Calculated properties

At the r2SCAN+U level, Ni₃LiO₄ (No. 221) shows a volume of 8.6 Å³/atom.

According to r²SCAN, V₅Ta₃N₁₀ (No. 63) has a net magnetic moment of 0.00 μB/atom.